Simulation summary

PBEsol gives a sheet of ZrTiP2Cl2 (+0.5% biaxial strain in its plane) (remark: doubtful) a density of states within about 0.2 eV of the Fermi level of 0.143 states/eV per atom.
WC gives rutile VO₂ a density of states within about 0.2 eV of the Fermi level of 0.509 states/eV per atom, a spin polarisation near the Fermi level of 82.58 % and a largest spin moment on one atom of 0.882 μB.
LDA predicts that HfN (F-43m) has a density of states within about 0.2 eV of the Fermi level of 0.310 states/eV per atom and a mean Fermi velocity of 7.514 10⁵ m/s.
vdW-DF-cx gives Au₃La (Fm-3m, no. 225) (in the Mg₃La lattice) (remark: doubtful) a density of states within about 0.2 eV of the Fermi level of 0.330 states/eV per atom.